Calculated properties

Task: estimate the r2SCAN result for Au$_{Cu}$ (next to 5 In and 9 Ni) in trigonal Ni$_{5}$Cu$_{3}$In$_{4}$ intermetallic (P3m1, No. 156) (1 in every 9 substituted).
Answer: a 4.273 Å, unit cell dimension c 10.67 Å, average nearest-neighbor distance at the 14-coordinate dopant site 2.853 Å and relative change in volume per atom 1.404 %